Calculated properties

When Np₂RbCl₈ in P1̄ is calculated with HSE06, the computed minimum direct band gap is 0.50 eV.
When ScCuTe₂ in C2/m is calculated with HSE06, the computed minimum direct band gap is 0.88 eV, the computed band gap with SOC is 0.48 eV and the computed lowest direct energy gap with spin–orbit effects is 0.63 eV.
When C₁₂H₈FeMoN₂O₄ in P2₁/m is calculated with HSE06, the computed minimum direct band gap is 1.64 eV.
We ran r2SCAN on YBi(PO4)2 in I-4m2 and found that its computed minimum direct band gap is 5.44 eV and its computed band gap with SOC is 4.18 eV.
When InSc₂Na₃Se₆ in C2/m is calculated with HSE06, the computed minimum direct band gap is 2.39 eV, the computed band gap with SOC is 1.86 eV and the computed lowest direct energy gap with spin–orbit effects is 2.23 eV.
When Re4Si7 in Cm is calculated with HSE06, the computed minimum direct band gap is 0.54 eV, the computed band gap with SOC is 0.26 eV and the computed lowest direct energy gap with spin–orbit effects is 0.36 eV. Measurements on ReSi1.75 (alloy, triclinic, P1) find a smallest direct gap of 0.36 eV (298 K, optical measurements) and a band gap of 0.12 eV (298 K, indirect, optical measurements).
When SnZn₂GeN₄ in I4̄ is calculated with HSE06, the computed minimum direct band gap is 2.03 eV, the computed band gap with SOC is 2.03 eV and the computed lowest direct energy gap with spin–orbit effects is 2.03 eV.
We ran HSE06 on BiSr₄S₂ in Cmcm and found that its computed minimum direct band gap is 0.72 eV and its computed band gap with SOC is 0.59 eV.
When YCeRb₂Se₄ in P2/m is calculated with HSE06, the computed minimum direct band gap is 2.88 eV.
When ScCs₃Se₃ in C2/m is calculated with HSE06, the computed minimum direct band gap is 3.21 eV and the computed band gap with SOC is 3.17 eV.
We ran HSE06 on Na₃LiMo₂O₈·6H₂O in R3c and found that its computed minimum direct band gap is 6.26 eV and its computed band gap with SOC is 6.25 eV.
We ran HSE06 on Ca₄Te₃Se in Cmmm and found that its computed minimum direct band gap is 2.28 eV, its computed band gap with SOC is 2.01 eV and its computed lowest direct energy gap with spin–orbit effects is 2.01 eV.